First-principles data

rhombohedral TiSiC2 (R3m), -0.8% [0001] uniaxial strain / DFT (PBEsol) / mean transverse strain 0.182 %
tetragonal yttrium nickel borocarbide (I4/mmm), -3% [001] uniaxial strain / DFT (PBE) / mean transverse strain 1.085 %
rhombohedral MgAg4Cd2Sn (R-3m), -1.5% [0001] uniaxial strain / DFT (PBE) / mean transverse strain 0.416 %
tetragonal manganese nickel nitride (P4/mmm), -1% [110] uniaxial strain / DFT (PBEsol) (remark: doubtful) / mean transverse strain 0.294 %
hexagonal YNi4B (P6/mmm), +3% [11-20] uniaxial strain / DFT (PBEsol) / mean transverse strain -0.763 %
Ba3SrNb2O9 (P-3m1), +2% uniaxial strain along [0001] / DFT (PBEsol) / mean transverse strain -0.454 %
24R-carborundum, +0.75% [0001] uniaxial strain / DFT-LDA / mean transverse strain -0.069 %
MnFeNi6 (P4/mmm), +0.8% uniaxial strain along [001] / DFT (PBE) / mean transverse strain -0.279 %